Computed values

formula & space group & theory & result \\
\hline
NbRhPt$_2$ & No. 123 & r2SCAN meta-GGA & Nb 4d partial density of states at the Fermi level per eV per Nb atom 0.52; Rh 4d partial density of states at the Fermi level per eV per Rh atom 0.31; Pt 5d partial density of states at the Fermi level per eV per Pt atom 0.20 \\
MnAg$_2$Zn$_4$ & No. 65 & r2SCAN meta-GGA & Mn 3d partial density of states at the Fermi level per eV per Mn atom 0.74; Ag 4d partial density of states at the Fermi level per eV per Ag atom 0.035; Zn 3d partial density of states at the Fermi level per eV per Zn atom 0.008 \\
PtCu$_3$Au$_4$ & No. 12 & r2SCAN meta-GGA & Pt 5d partial density of states at the Fermi level per eV per Pt atom 0.35; Cu 3d partial density of states at the Fermi level per eV per Cu atom 0.11; Au 5d partial density of states at the Fermi level per eV per Au atom 0.097 \\
Y6Si2SbSe3 & C2/m & r2SCAN+rVV10 & Y 4d partial density of states at the Fermi level per eV per Y atom 0.29; Si 3p partial density of states at the Fermi level per eV per Si atom 0.087; Sb 5s partial density of states at the Fermi level per eV per Sb atom 0.001; Sb 5p partial density of states at the Fermi level per eV per Sb atom 0.073; Se 4p partial density of states at the Fermi level per eV per Se atom 0.040 \\
La$_2$Bi$_2$O$_7$ & No. 227 & r2SCAN meta-GGA & La 5d partial density of states at the Fermi level per eV per La atom 0.073; La 4f partial density of states at the Fermi level per eV per La atom 0.067; Bi 6s partial density of states at the Fermi level per eV per Bi atom 0.72; Bi 6p partial density of states at the Fermi level per eV per Bi atom 0.061; O 2p partial density of states at the Fermi level per eV per O atom 0.48 \\
La$_2$PtCu$_3$Sn$_4$ & No. 115 & r2SCAN meta-GGA & La 5d partial density of states at the Fermi level per eV per La atom 0.60; La 4f partial density of states at the Fermi level per eV per La atom 0.10; Pt 5d partial density of states at the Fermi level per eV per Pt atom 0.33; Cu 3d partial density of states at the Fermi level per eV per Cu atom 0.11; Sn 5s partial density of states at the Fermi level per eV per Sn atom 0.059; Sn 5p partial density of states at the Fermi level per eV per Sn atom 0.36 \\
ordered Hf$_{1.5}$Zr$_{0.5}$Ni & No. 63 & r2SCAN meta-GGA & Hf 5d partial density of states at the Fermi level per eV per Hf atom 0.79; Zr 4d partial density of states at the Fermi level per eV per Zr atom 0.70; Ni 3d partial density of states at the Fermi level per eV per Ni atom 0.31 \\
La$_2$Pt$_2$Te & No. 139 & r2SCAN+rVV10 & La 5d partial density of states at the Fermi level per eV per La atom 0.84; La 4f partial density of states at the Fermi level per eV per La atom 0.039; Pt 5d partial density of states at the Fermi level per eV per Pt atom 0.15; Te 5s partial density of states at the Fermi level per eV per Te atom 0.006; Te 5p partial density of states at the Fermi level per eV per Te atom 0.067 \\
NiRu$_2$Pt & No. 25 & r2SCAN meta-GGA & Ni 3d partial density of states at the Fermi level per eV per Ni atom 1.02; Ru 4d partial density of states at the Fermi level per eV per Ru atom 0.86; Pt 5d partial density of states at the Fermi level per eV per Pt atom 0.59 \\
YMn6Sn6 & P6/mmm & r2SCAN meta-GGA & Y 4d partial density of states at the Fermi level per eV per Y atom 0.62; Mn 3d partial density of states at the Fermi level per eV per Mn atom 0.81; Sn 5s partial density of states at the Fermi level per eV per Sn atom 0.058; Sn 5p partial density of states at the Fermi level per eV per Sn atom 0.28 \\
Sr$_2$PdGa$_3$Ge$_4$ & No. 115 & r2SCAN meta-GGA & Sr 4d partial density of states at the Fermi level per eV per Sr atom 0.20; Pd 4d partial density of states at the Fermi level per eV per Pd atom 0.23; Ga 4s partial density of states at the Fermi level per eV per Ga atom 0.065; Ga 4p partial density of states at the Fermi level per eV per Ga atom 0.16; Ge 4s partial density of states at the Fermi level per eV per Ge atom 0.052; Ge 4p partial density of states at the Fermi level per eV per Ge atom 0.31 \\
Sr$_2$Au$_4$Ge$_3$Sb & No. 115 & r2SCAN meta-GGA & Sr 4d partial density of states at the Fermi level per eV per Sr atom 0.28; Au 5d partial density of states at the Fermi level per eV per Au atom 0.12; Ge 4s partial density of states at the Fermi level per eV per Ge atom 0.056; Ge 4p partial density of states at the Fermi level per eV per Ge atom 0.52; Sb 5s partial density of states at the Fermi level per eV per Sb atom 0.096; Sb 5p partial density of states at the Fermi level per eV per Sb atom 0.34 \\
Ag$_2$PTeSe$_4$ & No. 1 & r2SCAN+rVV10 & Ag 4d partial density of states at the Fermi level per eV per Ag atom 0.024; P 3p partial density of states at the Fermi level per eV per P atom 0.026; Te 5s partial density of states at the Fermi level per eV per Te atom 0.006; Te 5p partial density of states at the Fermi level per eV per Te atom 0.30; Se 4p partial density of states at the Fermi level per eV per Se atom 0.11 \\
ZrCuP & No. 129 & r2SCAN meta-GGA & Zr 4d partial density of states at the Fermi level per eV per Zr atom 0.44; Cu 3d partial density of states at the Fermi level per eV per Cu atom 0.032; P 3p partial density of states at the Fermi level per eV per P atom 0.044 \\
Nb$_5$MoSb$_2$ & No. 115 & r2SCAN meta-GGA & Nb 4d partial density of states at the Fermi level per eV per Nb atom 0.45; Mo 4d partial density of states at the Fermi level per eV per Mo atom 0.49; Sb 5s partial density of states at the Fermi level per eV per Sb atom 0.007; Sb 5p partial density of states at the Fermi level per eV per Sb atom 0.052 \\
Y2NiAg3 & Pmm2 & r2SCAN meta-GGA & Y 4d partial density of states at the Fermi level per eV per Y atom 1.11; Ni 3d partial density of states at the Fermi level per eV per Ni atom 0.49; Ag 4d partial density of states at the Fermi level per eV per Ag atom 0.047 \\
URuB$_4$ & No. 65 & r2SCAN meta-GGA & U 6d partial density of states at the Fermi level per eV per U atom 0.19; U 5f partial density of states at the Fermi level per eV per U atom 1.86; Ru 4d partial density of states at the Fermi level per eV per Ru atom 0.60; B 2p partial density of states at the Fermi level per eV per B atom 0.085 \\
Y$_3$Pd$_5$Ga$_6$ & No. 59 & r2SCAN meta-GGA & Y 4d partial density of states at the Fermi level per eV per Y atom 0.67; Pd 4d partial density of states at the Fermi level per eV per Pd atom 0.20; Ga 4s partial density of states at the Fermi level per eV per Ga atom 0.040; Ga 4p partial density of states at the Fermi level per eV per Ga atom 0.45 \\
NiPdGe2 & Pmc21 & r2SCAN meta-GGA & Ni 3d partial density of states at the Fermi level per eV per Ni atom 0.32; Pd 4d partial density of states at the Fermi level per eV per Pd atom 0.17; Ge 4s partial density of states at the Fermi level per eV per Ge atom 0.062; Ge 4p partial density of states at the Fermi level per eV per Ge atom 0.22 \\
Ga4BiAs3 & Amm2 & r2SCAN+rVV10 & Ga 4s partial density of states at the Fermi level per eV per Ga atom 0.003; Ga 4p partial density of states at the Fermi level per eV per Ga atom 0.004; Bi 6s partial density of states at the Fermi level per eV per Bi atom 0.00; Bi 6p partial density of states at the Fermi level per eV per Bi atom 0.025; As 4s partial density of states at the Fermi level per eV per As atom 0.002; As 4p partial density of states at the Fermi level per eV per As atom 0.006 \\
Sc6CrRh5 & Immm & r2SCAN meta-GGA & Sc 3d partial density of states at the Fermi level per eV per Sc atom 0.19; Cr 3d partial density of states at the Fermi level per eV per Cr atom 0.18; Rh 4d partial density of states at the Fermi level per eV per Rh atom 0.21 \\
Zr$_3$Cu$_3$C & No. 227 & r2SCAN meta-GGA & Zr 4d partial density of states at the Fermi level per eV per Zr atom 0.94; Cu 3d partial density of states at the Fermi level per eV per Cu atom 0.16; C 2p partial density of states at the Fermi level per eV per C atom 0.13 \\
SmCoSi$_3$ & No. 107 & r2SCAN meta-GGA & Sm 5d partial density of states at the Fermi level per eV per Sm atom 0.24; Co 3d partial density of states at the Fermi level per eV per Co atom 0.47; Si 3p partial density of states at the Fermi level per eV per Si atom 0.21 \\
NbRh$_2$Zn & No. 59 & r2SCAN meta-GGA & Nb 4d partial density of states at the Fermi level per eV per Nb atom 0.83; Rh 4d partial density of states at the Fermi level per eV per Rh atom 0.50; Zn 3d partial density of states at the Fermi level per eV per Zn atom 0.016 \\